DFT results

We ran optPBE-vdW on TaRe3S4Te4 (#6) (remark: doubtful: it includes the strain energy of another functional's geometry) and found that its formation energy is -0.32 eV/atom.
When Ti2TlN (#160) is calculated with r²SCAN, the density is 8.835 g/cm³, the mean distance to the nearest neighbour is 2.324 Å, the lattice constant a is 3.128 Å, the lattice constant c is 20.91 Å and the mean distance from the Tl site to its 12 nearest neighbours is 3.069 Å.
We ran PBEsol on ordered Mg0.5Zn0.5O (#156) and found that its energy relative to the Pna21 structure is 2.01 meV/atom.
We ran PBEsol on Cd2ZnC10N4O8H14Cl4 (#2) and found that its bulk modulus is 20 GPa.
We ran PET-MAD-S 1.6 (machine-learned potential) on Pb7S5Se2 (#12) and found that its bulk modulus is 54 GPa.
When LaV2O6 (#12) is calculated with r²SCAN, the formation energy is -3.00 eV/atom.
When ordered Ba0.25Ca0.75MgPH (#107) is calculated with PBEsol, the volume is 18.0 Å³/atom.
We ran r²SCAN on Lu3TlC (Pm-3m) (remark: without LO-TO splitting) and found that its highest zone-center phonon frequency is 407 cm-1.
When LaYRu2CSi2 (#8) is calculated with r²SCAN, the volume is 17.9 Å³/atom.
When SrCuMnGe2 (#22) (ordered variant in I-4m2) is calculated with HSE06, the density of states within about 0.4 eV of the Fermi level is 0.196 states/eV per atom, the spin polarisation near the Fermi level is 43.06 % and the largest spin moment on one atom is 4.017 μB.
When ZrMoCN (R3m) (at 12 GPa) is calculated with r²SCAN, the change in volume is -3.822 %.
When pyrochlore Lu2Mn2O7 (at 4 GPa) is calculated with PBEsol+DMFT, the largest lasting moment of a d shell in the paramagnet is 2.979 μB and the largest instantaneous moment of a d shell is 3.179 μB.
When W2CoPt2Ni (P4mm) is calculated with PBEsol, the calculated band gap is 0.00 eV.
We ran r²SCAN on CoMo2Ni3GeSi5 (P4mm) and found that its density of states within about 0.4 eV of the Fermi level is 0.457 states/eV per atom, its spin polarisation near the Fermi level is -1.25 % and its largest spin moment on one atom is 1.403 μB.
When VRe (#166) is calculated with PET-OMat-S (machine-learned potential), the volume is 14.5 Å³/atom.
We ran MACE-MPA-0 (machine-learned potential) on Mo2N (I41/amd) (+1.2% shear strain between [110] and [001]) and found that its energy relative to the unstrained cell is 0.273 meV/atom and its shear stress is 0.602 GPa.
When CuNbS3 (#11) is calculated with r2SCAN+D3(BJ), the mean distance from the Cu site to its 2 nearest neighbours is 2.275 Å.
We ran RPA@r2SCAN on AuZn2Ge (#123) and found that its formation energy is 0.06 eV/atom.
We ran PET-OMAD-S (machine-learned potential) on Ga4As3Bi (P-43m) and found that its shear modulus (Hill average) is 30.55 GPa, its Young's modulus (Hill average) is 77.26 GPa, its elastic constant C11 is 82.71 GPa, its elastic constant C12 is 40.71 GPa, its elastic constant C44 is 39.28 GPa and its Poisson's ratio (Hill average) is 0.265.
When Be3Zn3SeTe5 (P3m1) is calculated with HSEsol, the mean electron effective mass is 0.21 m_e.
We ran HSE06 on GaAl2P3 (#9) (+1% [100] uniaxial strain) and found that its longest distance from Al to its first shell of neighbours is 2.377 Å and its mean transverse strain is -0.254 %.
When C8H7SbO2 (#4) is calculated with LDA, the mean electron effective mass is 2.02 m_e.
We ran PBEsol on zinc metagermanate ilmenite and found that its median energy of the optical transitions is 9.329 eV.
We ran B3LYP on K2NiF4-type calcium orthosilicate and found that its calculated smallest direct gap is 7.309 eV.